Within r²SCAN, AgRhSnS₃ (silver rhodium tin sulfide) (Cmcm) is found to have a sunlight absorbed by an opaque piece of 62 %, a daylight through a 10 nm film of 37 %, a width of hyperbolic range of 0.00 eV and a mean interband ε2 from 800 to 2500 nm of 8.0. SrPd5Ge3 (Cmcm) was studied in r²SCAN, where its volume equals 18.4 Å³/atom. Pd₈GeSb₂ (C2/m) was studied in r²SCAN, where its quadrupole coupling size (Sb) equals 47.4 MHz and its highest NQR line (Sb) equals 13.7 MHz. Cs2TlZn3F12 (R-3m) was studied in r²SCAN, where its calculated band gap with spin-orbit coupling equals 0.00 eV. La₇Br₁₂Cl (R-3) was studied in r2SCAN+rVV10, where its mean electron mass equals 1.50 m_e. NaPSe₄ (Ama2) was studied in HSE, where its calculated least direct gap equals 0.86 eV and its calculated band gap with spin-orbit coupling equals 0.78 eV. Within r²SCAN, NiPd intermetallic (R-3m) is found to have a net moment of 0.58 μB/atom. Within r2SCAN+rVV10, RbAg₂IBr₂ (P2₁/m) is found to have an elastic constant (C44) of 5.9 GPa, an elastic constant (C55) of 6.3 GPa, an elastic constant (C66) of 7.2 GPa, an elastic constant (C15) of 1.6 GPa, an elastic constant (C25) of 0.5 GPa and an elastic constant (C35) of 0.3 GPa. Within r²SCAN, Ca₄AsI₅ (C2/m) is found to have a r2SCAN gap without the coupling of 2.28 eV. Within r²SCAN, V₃AlC (vanadium aluminum carbide) (Pnma) is found to have a net moment of 0.00 μB/atom. Within r2SCAN+rVV10, K2CaCd2S4 (C2/m) is found to have an energy of formation of -1.37 eV/atom. Bi₂ScRhO₆ (bismuth scandium rhodium oxide) (P2₁/c) was studied in r2SCAN shifted to the HSE06 gap with spin–orbit coupling, where its onset of direct absorption at 1 per μm equals 2.97 eV, its calculated onset above band gap equals 0.40 eV, its onset of direct absorption at 10 per μm equals 3.14 eV, its direct absorption at 589 nm equals 0.00 per μm and its efficiency of an ideal solar cell 0.5 μm thick by direct absorption equals 4.3 %.